Computed values

## TaNiSi (space group C2/m, No. 12)
DFT-PBEsol results
longitudinal wave velocity of the polycrystalline aggregate: 5.694 km s⁻¹
vt (polycrystal): 2.953 km s⁻¹
θD from the mean sound velocity: 416.4 K